First-principles data

amorphous Ga-Zn mixed oxide with a molar Ga-to-Zn ratio of 5:1, Ga atom (with a share of the trapped electrons; neighbours O at 1.87, 1.89 and 1.91 Å; nearest metal Ga at 2.42 Å; 1.61 Å from the defect) at an O vacancy holding one H (charge -1; as H on metal; the missing O was bonded to 2 Ga and 1 Zn; nearest metals Ga at 1.6 Å, Ga at 1.6 Å, Zn at 2.3 Å, Ga at 2.9 Å and Ga at 3.1 Å) by r2SCAN (remark: such values missed their lab check; a learned potential made the glass; metals trap two of the electrons) → C_Q(⁷¹Ga) -22.7 MHz, electric field gradient asymmetry parameter 0.48